{"compound": "(101)-oriented alpha-cristobalite SiO2 with a silanol number of 4.9 OH/nm2 (all single silanols)", "system": "reaction O-H* + Ta(OEt)5 → O-Ta(OEt)4* + EtOH (first ligand exchange), slab area 1.63 nm² per cell", "method": "r²SCAN+rVV10", "remark": "so low a frequency is only rough", "lower bound on the imaginary frequency of the transition state [cm^-1]": 123}
{"compound": "chlorine-passivated Si(100)-2×1 surface with one chlorine atom on each dimer atom", "system": "etch step Cl2(g) → Cl (held as an anion, near the surface but with no covalent bond to it) + Cl (on the site's own Si and its neighbour Si), with the surface's Si-Si (the named bond) parted (the first reaction of Cl2 near the Si-Si dimer bond of (*Si)2(*SiCl)SiCl; biaxially strained by -2%), supercell cross-section 1.14 nm²", "method": "r²SCAN+rVV10", "remark": "so low a frequency is only rough", "lower bound on the imaginary frequency of the transition state [cm^-1]": 89}
{"compound": "monoclinic HfO2(-111) bearing 2.3 terminal OH, 2.3 bridging OH and 2.3 H2O per nm² (hydroxylated)", "system": "reaction O-H* + Hf(NMe2)4 → O-Hf(NMe2)3* + HNMe2 (first ligand exchange), slab area 1.31 nm² per cell", "method": "r²SCAN+rVV10", "remark": "so low a frequency is only rough", "lower bound on the imaginary frequency of the transition state [cm^-1]": 77}